When LiHfRhGe (space group F-43m) is calculated with PBEsol, the electron effective mass m* is 0.59 m_0. We ran PBEsol on ordered Ba0.75Ca0.25Se (space group P4/mmm) and found that its total (electronic + ionic) dielectric constant is 22.1.